First-principles data

Formula & System & Functional & Remark & Log10 of the rate constant of the reaction from the adsorbed state in s⁻¹ (250 °C) \\
\hline
amorphous SiO2 with 4.1 OH per nm² & reaction O-[C3H9Si]* + InMe3 → O-InMe2* + [C3H9Si]Me (InMe3 = trimethylindium) at a full inhibitor layer of (dimethylamino)trimethylsilane (bound by SiMe3(NMe2) + H* → SiC3H9* + C2H7N; 2.8 per nm²), 1.45 nm² cell, gas at 10 Pa & transition-state theory on rev-vdW-DF2//r2SCAN+rVV10 & not checked against measurements; one patch of a glass that a learned potential made; the slab has a lower form; with estimated vibrations & -10.6 \\
a-Si$_3$N$_4$ with an areal density of 4.3 per nm² for NH$_2$ and 4.3 per nm² for NH & reaction [C2H3O2]* + Hf(NMe2)4 → NMe2* + [C2H3O2]Hf(NMe2)3 (Hf(NMe2)4 = tetrakis(dimethylamido)hafnium) at a full inhibitor layer of acetic acid (bound by AcOH + NH2* → C2H3O2* + NH3; 4.3 per nm²), 10 Pa gas pressure, 1.16 nm² cell & transition-state theory on rev-vdW-DF2//r2SCAN+rVV10 & not checked against measurements; an unconfirmed saddle; its edge-sharing tetrahedra may be unusually reactive; one patch of a glass that a learned potential made; the slab has a lower form; with estimated vibrations & -8.0 \\